According to HISS + one-dimensional multiphonon theory with HSE06 coupling, Ge on C's site next to interstitial H in C [Fd-3m] (net spin 1 μB at charge 0 and 0 μB at charge -1, in a metastable form at charge 0) (remark: the pair isn't bound at some charges; other routes probably dominate; such values missed their lab check badly, and real capture can be far faster) has a direct nonradiative multiphonon electron capture cross section at T = 300 K, initial charge state 0 of 1.4e-24 cm². According to r2SCAN + one-dimensional multiphonon theory with HSE06 coupling, In_Hf in ferroelectric orthorhombic HfO2 (net spin 1 μB at charge 0 and 0 μB at charge -1) (remark: the same atoms are lower as another defect; from an extrapolated curve; such values missed their lab check badly, and real capture can be far faster) has a direct multiphonon hole capture cross-section at 300 K, charge state -1 of 3.1e-16 cm².